## solid TiCl4, molecular crystal, space group P21/c, 4 formula units per primitive cell
r2SCAN-D4//rev-vdW-DF2 results
remark: the same calculation in rev-vdW-DF2 missed its lab check on differences between like compounds; melting and decomposition are ignored
log10 of the vapor pressure in Pa (-100 °C): 0.1
log10 of the vapor pressure in Pa (-50 °C): 3.1
log10 of the vapor pressure in Pa (0 °C): 4.9
log10 of the vapor pressure in Pa (25 °C): 5.6
sublimation temperature at a vapor pressure of 1 Torr: 204 K

## AsF₅ (solid), molecular crystal, space group P63/mmc, Z = 2 in the primitive cell
PBE0-D4//rev-vdW-DF2 results
remark: the same calculation in rev-vdW-DF2 missed its lab check on differences between like compounds; melting and decomposition are ignored
log10 of the vapor pressure in Pa (-175 °C): -6.1
log10 of the vapor pressure in Pa (-125 °C): 0.3
log10 of the vapor pressure in Pa (-75 °C): 3.5
log10 of the vapor pressure in Pa (25 °C): 6.5
sublimation temperature at a vapor pressure of 1 Torr: 173 K

## solid Sn(C10H22Se2)Cl4 (C10H22Se2 has SMILES CCCC[Se]CC[Se]CCCC), molecular crystal, space group C2/c, 2 formula units per primitive cell
PBE0-D4//rev-vdW-DF2 results
remark: the same calculation in rev-vdW-DF2 missed its lab check on differences between like compounds; melting and decomposition are ignored; this method overstates metal-organics' vapor pressures, on average over tenfold
log10 of the vapor pressure in Pa (25 °C): -10.3
log10 of the vapor pressure in Pa (250 °C): 2.0
log10 of the vapor pressure in Pa (300 °C): 3.4
log10 of the vapor pressure in Pa (350 °C): 4.6
sublimation temperature at a vapor pressure of 1 Torr: 527 K

## solid Al2(C6H12NO)2(Me)4 (C6H12NO has SMILES CC([O-])=NC(C)(C)C), molecular crystal, space group C2
r2SCAN+rVV10//rev-vdW-DF2 results
remark: the same calculation in rev-vdW-DF2 missed its lab check on differences between like compounds; melting and decomposition are ignored
log10 of the vapor pressure in Pa (25 °C): -1.3
log10 of the vapor pressure in Pa (75 °C): 1.2
log10 of the vapor pressure in Pa (125 °C): 3.1
sublimation temperature at a vapor pressure of 1 Torr: 370 K

## solid Zr(C5H5)2Cl2, molecular crystal, space group P-1, 4 formula units per primitive cell
r2SCAN-D4//rev-vdW-DF2 results
remark: the same calculation in rev-vdW-DF2 missed its lab check on differences between like compounds; melting and decomposition are ignored; this method overstates metal-organics' vapor pressures, on average over tenfold
log10 of the vapor pressure in Pa (25 °C): -0.6
log10 of the vapor pressure in Pa (100 °C): 2.6
log10 of the vapor pressure in Pa (150 °C): 4.2
log10 of the vapor pressure in Pa (200 °C): 5.3
sublimation temperature at a vapor pressure of 1 Torr: 359 K

## solid Nb(C9H20N3)(NMe2)4 (C9H20N3 has SMILES CCN=C([N-]C(C)(C)C)N(C)C), molecular crystal, space group P21/c, 4 formula units per primitive cell, hypothetical packing copied from the Ta analogue
rev-vdW-DF2 results
remark: this method missed its lab check on differences between like compounds; melting and decomposition are ignored; this method overstates metal-organics' vapor pressures, on average over tenfold; this functional's sublimation energies depend on the pseudopotentials
log10 of the vapor pressure in Pa (25 °C): -4.8
log10 of the vapor pressure in Pa (125 °C): 0.6
log10 of the vapor pressure in Pa (175 °C): 2.4
log10 of the vapor pressure in Pa (225 °C): 3.8
sublimation temperature at a vapor pressure of 1 Torr: 440 K

## solid Ga2(C4H7O3)2(Me)4 (C4H7O3 has SMILES COC(=O)C(C)[O-]), molecular crystal, space group P21/c, 2 formula units per primitive cell
r2SCAN-D4//rev-vdW-DF2 results
remark: the same calculation in rev-vdW-DF2 missed its lab check on differences between like compounds; melting and decomposition are ignored; this method overstates metal-organics' vapor pressures, on average over tenfold
log10 of the vapor pressure in Pa (25 °C): -3.1
log10 of the vapor pressure in Pa (75 °C): 0.1
log10 of the vapor pressure in Pa (125 °C): 2.5
log10 of the vapor pressure in Pa (175 °C): 4.4
sublimation temperature at a vapor pressure of 1 Torr: 388 K

## solid Cu3(C5HF6N2)3 (C5HF6N2 has SMILES FC(F)(F)c1cc(C(F)(F)F)[n-]n1), molecular crystal, space group P-1, 2 formula units per primitive cell
r2SCAN-D4//rev-vdW-DF2 results
remark: the same calculation in rev-vdW-DF2 missed its lab check on differences between like compounds; melting and decomposition are ignored; this method overstates metal-organics' vapor pressures, on average over tenfold; a very soft mode may overstate the entropy and pressure
log10 of the vapor pressure in Pa (25 °C): -8.3
log10 of the vapor pressure in Pa (100 °C): -2.6
log10 of the vapor pressure in Pa (150 °C): 0.0
log10 of the vapor pressure in Pa (200 °C): 2.1
sublimation temperature at a vapor pressure of 1 Torr: 474 K